Calculated properties

1. InSbO<sub>3</sub>(11-20) [R3m, no. 160], 11.9 Å slab: GGA-PBEsol (remark: doubtful: the cells may differ in a second way, such as a distortion that only some of them made, so their differences needn't come from the stated change) ionization potential 6.7 eV
2. Mn<sub>3</sub>Fe<sub>2</sub>Si<sub>3</sub> [P6<sub>3</sub>/mcm, no. 193], silicon-site bismuth (Bi<sub>Si</sub>), dopant: Bi, 16.7%: r2SCAN meta-GGA lattice constant a 7.174 Å, lattice constant c 4.777 Å, mean distance from the doped site to its 11 nearest neighbours 2.769 Å, change in volume per atom 10.37 %
3. WMoS<sub>2</sub>Se<sub>2</sub> [P-6m2, no. 187], tungsten-site chromium (Cr<sub>W</sub>) (next to 6 S), substituted fraction x = 1/6: SevenNet-l3i5 (machine-learned potential) (remark: doubtful: it includes the strain energy of another functional's geometry) substitution energy 0.9 eV
4. NbTi<sub>2</sub>SiC<sub>4</sub>(11-20) [P3m1, no. 156], 6.5 Å slab: GGA-PBEsol density of states within about 0.2 eV of the Fermi level 0.419 states/eV per atom
5. NaCl-type InSe, indium-site strontium (Sr<sub>In</sub>), substituted fraction x = 1/16: r2SCAN meta-GGA lattice constant a 5.896 Å, mean distance from the doped site to its 6 nearest neighbours 3.009 Å, change in volume per atom 1.614 %
6. BaIrGe(100) [P4/nmm, no. 129], 10.5 Å slab: r2SCAN+SOC (remark: doubtful: it includes the strain energy of another functional's geometry) surface energy 0.8 J/m²
7. MgLaZnIn<sub>2</sub> [I-4m2, no. 119]: BLYP density of states within about 0.2 eV of the Fermi level 0.317 states/eV per atom
8. BeHg<sub>3</sub>S<sub>4</sub> [I-42m, no. 121]: PET-OMat-S (machine-learned potential) lowest optical phonon at the zone centre (negative if imaginary) 34.78 cm⁻¹